Computed values

[r2SCAN with HSE06 band edges] CuIn2PS2 in I-4m2, C on P's site, in the growth that favours it most: ΔH_f (E_F = E_VBM + E_g/2) = 2.16 eV
[r2SCAN with HSE06 band edges] brannerite-type ZnV2O6, Ho-on-Zn substitution, at the defect's most favorable μ limit (remark: further charges may be stable): ΔH_f (E_F = E_VBM + E_g/2) = 0.18 eV
[r2SCAN with HSE06 band edges] α-YSF, N-on-S substitution, at the defect's most favorable μ limit: ΔH_f (E_F = E_VBM + E_g/2) = 2.29 eV
[r2SCAN with HSE06 band edges] Rb2SbB3O8 in #14, missing Rb atom, 4e site at (0.25, 0.1, 0.02), most favorable growth conditions for the defect (remark: further charges may be stable): ΔH_f (E_F = E_VBM + E_g/2) = 0.44 eV
[r2SCAN with HSE06 band edges] PtSi3P2 in P1, Si vacancy, site 1a at 0.2 0.74 0.84, in the growth that favours it most (remark: further charges may be stable): ΔH_f (E_F = E_VBM + E_g/2) = 2.73 eV
[r2SCAN with HSE06 band edges] SrY2O4 in #62, missing O atom, Wyckoff 4c, x = 0.49, y = 0.25, z = 0.28, in the chemical potential limit that most favors the defect (remark: further charges may be stable): ΔH_f (E_F = E_VBM + E_g/2) = -0.86 eV
[r2SCAN with HSE06 band edges] witherite (BaCO3) in Pnma, O vacancy, site 8d at 0.08 0.04 0.82, in the growth that favours it most: ΔH_f (E_F = E_VBM + E_g/2) = 1.48 eV
[r2SCAN with HSE06 band edges] ZnGa3ON3 in #1, H interstitial defect, at the defect's most favorable μ limit: ΔH_f (E_F = E_VBM + E_g/2) = 0.96 eV
[r2SCAN with HSE06 band edges] HoAl3(BO3)4 in R32, F on O's site, site 9e at 0.85 0 0.5, in the growth that favours it most: ΔH_f (E_F = E_VBM + E_g/2) = 1.03 eV
[r2SCAN with HSE06 band edges] wurtz-stannite Cu2HgSiSe4, missing Se atom, 4b site (0.23, 0.16, 0.36), under growth conditions most favorable to the defect: ΔH_f (E_F = E_VBM + E_g/2) = 1.14 eV
[r2SCAN with HSE06 band edges] cubic pyrochlore Y2Ge2O7, native Y interstitial, at the defect's most favorable μ limit (remark: further charges may be stable): ΔH_f (E_F = E_VBM + E_g/2) = 6.18 eV
[r2SCAN+rVV10 with HSE06 band edges] In2Te2Se in #9, Te-on-Se antisite defect, at the defect's most favorable μ limit: ΔH_f (E_F = E_VBM + E_g/2) = -0.01 eV